{"formula": "Pd5Sn7", "sg": "I4mm", "case": "-4.5% uniaxial strain along [100]", "xc": "r²SCAN+SOC", "electronic DOS in a window of about ±0.4 eV centered on the Fermi energy [states/eV per atom]": 0.345}
{"formula": "ScTi", "sg": "P-3m1, No. 164", "case": "4 + 4 superlattice", "xc": "GGA-PBEsol", "electronic DOS in a window of about ±0.4 eV centered on the Fermi energy [states/eV per atom]": 1.457, "spin polarization around the Fermi energy [%]": -0.84, "maximum local spin moment [Bohr magnetons]": 0.302}
{"formula": "B5AlAs2Sb4", "sg": "P3m1, No. 156", "xc": "GGA-PBEsol", "electronic DOS in a window of about ±0.4 eV centered on the Fermi energy [states/eV per atom]": 0.185}
{"formula": "Lu6In3PN2", "sg": "C2/m, No. 12", "xc": "HSE12s", "electronic DOS in a window of about ±0.4 eV centered on the Fermi energy [states/eV per atom]": 0.324}
{"formula": "Zr3ScIn2Al2", "sg": "I4mm, No. 107", "xc": "GGA-PBEsol", "electronic DOS in a window of about ±0.4 eV centered on the Fermi energy [states/eV per atom]": 0.745, "GH [GPa]": 54.15, "isotropic Young's modulus in the Voigt–Reuss–Hill (VRH) scheme [GPa]": 137.5, "maximum phonon frequency at Γ (simulation cell) [1/cm]": 313.7, "mixing enthalpy with respect to P4/mmm Zr2InAl and P4/mmm Sc2InAl [meV per atom]": 8.767, "Hill-averaged Poisson ratio": 0.270}
{"formula": "ZrTa5C6", "sg": "P-3m1, No. 164", "xc": "HSE", "electronic DOS in a window of about ±0.4 eV centered on the Fermi energy [states/eV per atom]": 0.245}
{"formula": "La3TlIn", "sg": "Imm2, No. 44", "xc": "r²SCAN", "electronic DOS in a window of about ±0.4 eV centered on the Fermi energy [states/eV per atom]": 0.920, "maximum phonon frequency at Γ (simulation cell) [1/cm]": 128.5, "mixing enthalpy with respect to Immm La3In2 and Immm La3Tl2 [meV per atom]": 2.236}
{"formula": "Ba2CuAu", "sg": "P63/mmc", "xc": "r²SCAN", "electronic DOS in a window of about ±0.4 eV centered on the Fermi energy [states/eV per atom]": 0.743, "maximum phonon frequency at Γ (simulation cell) [1/cm]": 133.5, "mixing enthalpy with respect to P63/mmc BaCu and P63/mmc BaAu [meV per atom]": -44.28}